Calculated properties

Calculations on Cd2HgSSe2 (I-4m2) with DFT (PBE) yield an elastic stiffness constant C44 of 22.14 GPa, a Poisson's ratio from the Hill-averaged bulk and shear moduli of 0.353, a longitudinal acoustic velocity (polycrystalline average) of 3.358 km s⁻¹, a polycrystalline transverse sound velocity of 1.600 km s⁻¹ and a Debye temperature from elastic constants of 174.9 K.
Calculations on Ni3O6S (R3) with DFT (PBEsol) yield a theoretical density of 5.582 g/cm^3, a mean NN distance of 1.791 angstrom, a lattice parameter a of 4.852 angstrom, a unit-cell edge length c of 13.31 angstrom and a mean S-site bond distance (CN = 6) of 1.733 angstrom.
With HSE06 hybrid DFT, we obtain for LuO7ScSi2 (C2) (remark: doubtful: the k-points may have missed a band edge, or a crossing of bands) a calculated energy band gap of 6.69 eV.
Calculations on ScAlO3 (R32) with DFT (PBE) yield a bulk elastic modulus of 198 GPa. Experimentally, ScAlO3 (orthorhombic perovskite, Pnma) has a bulk modulus of 218 GPa (298 K).
Calculations on CGe3Si3Sn (Cm) (-2.25% biaxial strain in the (001) plane) with MACE-MPA-0 (machine-learned potential) yield a volume of 19.3 Å3/atom.
With rigid-ion Morse (force field), we obtain for GeMg2O6Ti (R3) a volume of 10.2 Å3/atom.
Calculations on NbPtSe4 (P2/m) with DFT (PBE) yield a density of states within about 0.2 eV of the Fermi energy of 0.618 states/eV per atom.
With WC, we obtain for KO6Ti2Y (P4/mmm) (remark: doubtful) a directionally averaged hole effective mass (harmonic mean) of 1.125 m_e.
With PBE+D4, we obtain for a two-dimensional structure of arsenic trisulfide (As2S3) (+2% uniaxial strain in its plane, at right angles to a shortest lattice vector) a calculated min. direct gap of 2.147 eV.
With PET-OMAD-S (machine-learned potential), we obtain for zincblende hafnium carbide a volume of 15.6 Å3/atom.
With DFT (PBEsol), we obtain for tungsten triselenide (WSe3) (P4/ncc) an E_f of -0.05 eV/atom.
With DFT (PBE), we obtain for BaZrNi8Sn2 (Cmmm) an E_f of -0.15 eV/atom.
With EAM (force field), we obtain for AlCu (P-6m2) (+2.4% biaxial strain in the (0001) plane, other dimensions held) (remark: doubtful: it relaxed to a cell whose proportions differ from the given one's by over 8%; without LO-TO splitting) a highest optical phonon frequency at Γ of 269 cm^-1.
Calculations on a two-dimensional structure of GaGeSbTe4 with RPBE+SOC (remark: doubtful) yield an EA of 4.82 eV.
Calculations on AuCu3-type Sn3Th (Pm-3m) (-1% biaxial strain in the (001) plane) with PET-MAD-S 1.6 (machine-learned potential) (remark: without LO-TO splitting) yield a highest optical phonon frequency at Γ of 140 cm^-1.
Calculations on ordered GaP0.2As0.8 (I-4m2) with DFT (PBEsol) yield an electron band mass of 0.03 m_e.
Calculations on ZrTiGe2Se8 (Immm) with DFT-LDA (remark: doubtful: it includes the strain energy of another functional's geometry) yield an E_f of -0.49 eV/atom.
With DFT (PBEsol), we obtain for In2N7Sc5 (I4/mmm) (-1.5% biaxial strain in the (001) plane) an out-of-plane strain ε_⊥ for the (001) orientation of 1.067 %.
With HSE06 hybrid DFT, we obtain for ordered SnS1.5Se0.5 (Pm) (+3% biaxial strain in the (100) plane, other dimensions held) a calculated min. direct gap of 1.711 eV.
With PBE+U, we obtain for CoF7RbSn (Cmcm) a lattice parameter a of 6.516 angstrom, a lattice parameter b of 10.99 angstrom and a unit-cell edge length c of 8.303 angstrom.
Calculations on SrGeCO (P3m1) with DFT (PBEsol) yield an E_f of 0.14 eV/atom.
Calculations on NiPdSi2 (Pmc2_1) (-1% uniaxial strain along [001]) with DFT (PBEsol) yield a lattice parameter a of 3.397 angstrom, a lattice parameter b of 5.839 angstrom, a unit-cell edge length c of 5.293 angstrom, a theoretical density of 7.000 g/cm^3, a mean NN distance of 2.324 angstrom and a shortest Pd–X distance (X in the first shell) of 2.388 angstrom.
Calculations on Ga2Pd3Sn2 (Cm) with DFT (PBE) yield an E_f of -0.44 eV/atom.
With DFT (PBEsol), we obtain for Ba3ZrSn2O9 (P4/mmm) a directionally averaged hole effective mass (harmonic mean) of 1.520 m_e.